ZrO2 (Pca21), Ir on Zr's site; r2SCAN (remark: the spin is unsure); local magnetic moment on the Ir atom in charge state +3, within its PAW sphere 0.89 μB; local magnetic moment on the Ir atom in charge state +2, within its PAW sphere 1.52 μB; local magnetic moment on the Ir atom in charge state +1, within its PAW sphere 1.15 μB; local magnetic moment on the Ir atom in charge state 0, within its PAW sphere 0.68 μB